1. LaBiSb4 (P21/m), compare: mixture: PBEsol against the same mixture energy in PBEsol above the mixture of its competing phases 23 meV per atom
2. Sc3CNF2 (P21/m), compare: mixture: PBEsol against the same mixture energy in PBEsol above the mixture of its competing phases 17 meV per atom
3. B2 nickel monoaluminide (Pm-3m), compare: mixture: PBEsol against the same mixture energy in PBEsol above the mixture of its competing phases -55 meV per atom
4. PdP3 (palladium triphosphide) (Im-3), compare: mixture: PBEsol against the same mixture energy in PBEsol above the mixture of its competing phases 22 meV per atom
5. SmMnB2 (Pnma), compare: mixture: PBEsol against the same mixture energy in PBEsol above the mixture of its competing phases 115 meV per atom
6. Sr2RuN2 (I4/mmm), compare: mixture: PBEsol against the same mixture energy in PBEsol above the mixture of its competing phases 70 meV per atom
7. Ca2SbF4 (P-3m1), compare: mixture: PBEsol against the same mixture energy in PBEsol above the mixture of its competing phases 50 meV per atom
8. RbLuHfO4 (Pmc21), compare: mixture: PBEsol against the same mixture energy in PBEsol above the mixture of its competing phases 30 meV per atom